DFT results

MACE-MPA-0 (machine-learned potential) run on AgRhGeS4 in Imma (remark: without LO-TO splitting) finished: maximum zone-center phonon frequency (no LO-TO splitting) = 359 cm-1